Simulation summary

HSE06 hybrid DFT run on TlBa2NbO6 (P4mm) finished: magnetic moment per atom = 0.00 μB per atom
r²SCAN+U run on Y2NiCoO6 (P21/c) finished: magnetic moment per atom = 0.30 μB per atom
r²SCAN+rVV10 run on RbGaSe2 (I-42d) finished: magnetic moment per atom = 0.00 μB per atom
DFT (PBEsol) run on half-Heusler LiInSn (F-43m) finished: magnetic moment per atom = 0.00 μB per atom
HSE06 hybrid DFT run on YZn3N3 (R-3m) finished: magnetic moment per atom = 0.00 μB per atom
r²SCAN+U run on Cr2Si4O11 (R3) finished: magnetic moment per atom = 0.00 μB per atom
r2SCAN meta-GGA run on PbSiO3 (Pnma) finished: magnetic moment per atom = 0.00 μB per atom
r²SCAN+rVV10 run on RbK3Cl4 (Pm-3m) finished: magnetic moment per atom = 0.00 μB per atom